{"formula": "Pd4Te", "sg": "P-421c", "case": "(110) surface, 7.6 Å film", "xc": "r2SCAN+SOC", "DOS within ~0.2 eV of E_F [states/eV per atom]": 0.673}
{"formula": "(100)-oriented Gd2S3-type Sc2O3 surface", "sg": "Pnma", "case": "film thickness 11.2 Å", "xc": "MACE-MPA-0 (machine-learned potential)", "E_surf [J/m^2]": 0.7}
{"formula": "Tc2P3", "sg": "C2/m", "case": "(100) surface, 20.4 Å film", "xc": "PBEsol", "DOS within ~0.2 eV of E_F [states/eV per atom]": 0.366}
{"formula": "Cu2Pd3V", "case": "(101) thin film, ~13 Å slab cut parallel to {301} of the tetragonal parent structure, with Zn occupying the outermost Cu sites", "xc": "r²SCAN", "E_vac − E_F [eV]": 4.3}